Computed values

DD-PBE0 on HSE06 geometries gives C on Al's site in α-Al2O3 (space group R-3c) (charge +3, spin 1, about C1 symmetry, nucleus: Al with 6 O at 1.83 to 1.99 Å, 1.88 Å from the atom with the most spin) a ²⁷Al quadrupolar coupling constant of -2.40 MHz and an integrated spin magnetization in the atom's Voronoi volume of -0.009 electrons.
PBEsol on HSE06 geometries predicts that a vacancy of N in wurtzite AlN (space group P63mc) (charge -2, spin 1/2, about Cs symmetry, nucleus: Al with 4 N at 1.86 to 1.90 Å, 5.24 Å from the atom with the most spin, mean of 2 alike) has a ²⁷Al quadrupolar coupling constant of -3.04 MHz and an integrated spin magnetization in the atom's Voronoi volume of 0.011 electrons.